First-principles data

| compound | space group | theory | ΔE_coh (AFQMC − DFT) [eV atom⁻¹] |
|---|---|---|---|
| GaZn2MgN3 | R3m, no. 160 | AFQMC on cohesion (against r²SCAN) | 0.02 |
| sinoite (disilicon dinitride oxide) | - | AFQMC on cohesion (against r²SCAN) | 0.05 |
| Bi2O2Se | I4/mmm | AFQMC on cohesion (against r²SCAN) | 0.13 |
| NaLiHgO2 | P4/nmm | AFQMC on cohesion (against r²SCAN) | -0.02 |
| MoB2O6 | C2 | AFQMC on cohesion (against r²SCAN) | -0.08 |
| MgZrB2O6 | R-3, no. 148 | AFQMC on cohesion (against r²SCAN) | 0.00 |
| Y2LiO2N | R3m, no. 160 | AFQMC on cohesion (against r²SCAN+rVV10) | -0.05 |
| Zn4O2NF | I-4 | AFQMC on cohesion (against r²SCAN) | -0.03 |
| Cs2SiP2 | Ibam, no. 72 | AFQMC on cohesion (against r²SCAN) | 0.09 |
| ScBeON | P3m1, no. 156 | AFQMC on cohesion (against r²SCAN) | -0.10 |
| cubic perovskite strontium metasilicate | - | AFQMC on cohesion (against r²SCAN) | -0.02 |
| YAlB2O6 | R-3, no. 148 | AFQMC on cohesion (against r²SCAN) | -0.01 |
| Be2C | Fm-3m | AFQMC on cohesion (against r²SCAN) | -0.18 |
| gallium(III) arsenide (GaAs) | - | AFQMC on cohesion (against r²SCAN) | 0.08 |
| BiAl2P | I-42d, no. 122 | AFQMC on cohesion (against r²SCAN+rVV10) | -0.04 |
| AlIn2AsSe3 | Cm, no. 8 | AFQMC on cohesion (against r²SCAN+rVV10) | -0.08 |